DFT results

AlIr2ReY4CaH24 (R3m, no. 160) was studied in DFT-r2SCAN, where its volume equals 10.1 Å³ per atom. Within DFT-r2SCAN, ZnSrBaGe (F-43m, no. 216) is found to have a bulk modulus of 32 GPa.